Calculated properties

* Sr2MgIr3Sn4 (P-4m2, no. 115): r²SCAN mean net atomic charge of Sr from Bader analysis 1.41 e, mean net atomic charge of Mg from Bader analysis 1.53 e, mean net atomic charge of Ir from Bader analysis -1.49 e, mean net atomic charge of Sn from Bader analysis 0.03 e
* MoO(PO4) (P4/n, no. 85): r²SCAN+U+rVV10 mean net atomic charge of Mo from Bader analysis 2.72 e, mean net atomic charge of P from Bader analysis 3.91 e, mean net atomic charge of O from Bader analysis -1.33 e
* Li3Dy2TmSe6 (C2/m): r²SCAN mean net atomic charge of Li from Bader analysis 0.91 e, mean net atomic charge of Dy from Bader analysis 1.88 e, mean net atomic charge of Tm from Bader analysis 1.91 e, mean net atomic charge of Se from Bader analysis -1.40 e
* C7H7Cl2CuNO (P-1): r²SCAN+rVV10 mean net atomic charge of N from Bader analysis -1.31 e, mean net atomic charge of H from Bader analysis 0.11 e, mean net atomic charge of Cu from Bader analysis 1.07 e, mean net atomic charge of C from Bader analysis 0.27 e, mean net atomic charge of O from Bader analysis -1.17 e, mean net atomic charge of Cl from Bader analysis -0.62 e
* CsRb2GdF6 (C2/m): r²SCAN mean net atomic charge of Cs from Bader analysis 0.92 e, mean net atomic charge of Rb from Bader analysis 0.91 e, mean net atomic charge of Gd from Bader analysis 2.30 e, mean net atomic charge of F from Bader analysis -0.84 e
* Rh4GeSb3 (Pm, no. 6): r²SCAN mean net atomic charge of Rh from Bader analysis -0.47 e, mean net atomic charge of Ge from Bader analysis 0.36 e, mean net atomic charge of Sb from Bader analysis 0.50 e
* Ba3PtIn (C2/m, no. 12): r²SCAN mean net atomic charge of Ba from Bader analysis 1.07 e, mean net atomic charge of Pt from Bader analysis -1.68 e, mean net atomic charge of In from Bader analysis -1.52 e
* Cu3ScS3 (R-3, no. 148): r²SCAN mean net atomic charge of Cu from Bader analysis 0.50 e, mean net atomic charge of Sc from Bader analysis 1.80 e, mean net atomic charge of S from Bader analysis -1.10 e
* Li4MnSi2O7 (Cc, no. 9): r²SCAN+U mean net atomic charge of Li from Bader analysis 0.90 e, mean net atomic charge of Mn from Bader analysis 1.48 e, mean net atomic charge of Si from Bader analysis 3.30 e, mean net atomic charge of O from Bader analysis -1.67 e
* SrPt4In (F-43m, no. 216): r²SCAN mean net atomic charge of Sr from Bader analysis 1.38 e, mean net atomic charge of Pt from Bader analysis -0.53 e, mean net atomic charge of In from Bader analysis 0.73 e
* CsCl-type TlBr (Pm-3m, no. 221): r²SCAN+rVV10 mean net atomic charge of Tl from Bader analysis 0.67 e, mean net atomic charge of Br from Bader analysis -0.67 e
* CrPSe3 (Pnma): r²SCAN+rVV10 mean net atomic charge of Cr from Bader analysis 1.24 e, mean net atomic charge of P from Bader analysis 0.41 e, mean net atomic charge of Se from Bader analysis -0.55 e
* CoAl5 (Pmma): r²SCAN mean net atomic charge of Co from Bader analysis -4.80 e, mean net atomic charge of Al from Bader analysis 0.96 e
* SrIrSb2 (Immm): r²SCAN+rVV10 mean net atomic charge of Sr from Bader analysis 1.38 e, mean net atomic charge of Ir from Bader analysis -1.17 e, mean net atomic charge of Sb from Bader analysis -0.10 e
* Y4Ge2N (I4/mmm, no. 139): r²SCAN mean net atomic charge of Y from Bader analysis 1.66 e, mean net atomic charge of Ge from Bader analysis -2.31 e, mean net atomic charge of N from Bader analysis -2.01 e
* Y4RuGe8 (Pmm2): r²SCAN mean net atomic charge of Y from Bader analysis 1.66 e, mean net atomic charge of Ru from Bader analysis -0.97 e, mean net atomic charge of Ge from Bader analysis -0.71 e